First-principles data

At the MACE-MPA-0 (machine-learned potential) level, Sr₂TiRuO₆ [P4/mcc] shows a formation energy per atom of -2.6 eV/atom.
At the PET-OMat-S (machine-learned potential) level, TaGeSi [Fdd2] (+1.5% axial strain along [100] at fixed cross-section) shows an E_strained − E_unstrained of 2.885 meV/atom and a σ (uniaxial, tension positive) of 3.873 GPa.
According to GGA-PBEsol, PbSiGe2 [P-4m2] has a volume per atom of 26 Å^3/atom.
According to r²SCAN, NbMoC2 [Pmm2] (+1% biaxial strain in the (001) plane) has a unit-cell parameter a of 2.875 Å, a unit-cell edge length b of 3.014 Å, a lattice constant c of 5.128 Å, a density ρ of 7.956 g/cm³, a nearest-neighbor distance averaged over all atoms of 2.222 Å and a distance from carbon to the closest atom in its first coordination shell of 2.194 Å.
According to PET-OMat-S (machine-learned potential), TaC [P6₃/mmc] (atoms initially in the NiAs-type arrangement) has a formation energy per atom of -0.3 eV/atom. As measured, TaC (cubic, Fm-3m) has a formation enthalpy of -142.7 kJ/mol (298 K).
According to SevenNet-0 (machine-learned potential), PbSrNF [R3m] (remark: doubtful: it relaxed to a cell whose proportions differ from the given one's by over 8%) has a B0 of 16 GPa.
At the PET-OMat-S (machine-learned potential) level, Hf₂WPtSi₄ [Pm] shows a lowest zone-centre optic mode frequency (negative when imaginary) of 83.52 cm⁻¹.
At the rSCAN level, NbOCl₃ [P4₂/mnm] (P = 1.5 GPa) shows a hole effective mass mh* harmonically averaged over directions of 1.455 m₀.
At the GGA-PBE level, MnSe [P6₃/mmc] (remark: not the ground state; doubtful: it includes the strain energy of another functional's geometry) shows a formation energy per atom of -0.4 eV/atom. Measurements on MnSe (Fm-3m) find a formation enthalpy of -172 kJ/mol, or -0.889 eV/atom.
At the CHGNet 0.3.0 (machine-learned potential) level, a sheet of ScGe2SbS5 (+1% uniaxial strain along a shortest lattice vector) shows an E_strained − E_unstrained of -2.467 meV/atom and a 2D uniaxial stress σ (positive in tension) of 0.142 N/m.
At the GW (G0W0@PBE) level, ordered Na₀.₅Li₀.₅H [P4/mmm] (+2% (001) biaxial strain) shows a computed min. direct gap of 5.941 eV.
At the MACE-MPA-0 (machine-learned potential) level, Pb₃Si [R3m] shows a c44 of 4.40 GPa, a Poisson's ratio (Hill) of 0.420, a vL (polycrystal) of 2.372 km s⁻¹, a S-wave velocity of the polycrystalline material of 0.880 km s⁻¹ and a Debye temperature from elastic constants of 90.22 K.